First-principles data

| crystal | symmetry | method | result |
|---|---|---|---|
| SrMn₃O₄ | #123 | r2SCAN+U | max. atomic moment 4.06 μB; saturation magnetic polarisation Js 0.00 T; modulus of the electron spin polarization P(EF) 0.00 %; magnetic energy difference ΔE = E_other − EFM (lowest-energy other order) -27 meV per magnetic atom |
| AlTiS3 | C2/m | r2SCAN+rVV10 | max. atomic moment 0.86 μB; saturation magnetic polarisation Js 0.00 T; magnetic energy difference ΔE = E_other − EFM (lowest-energy other order) -27 meV per magnetic atom |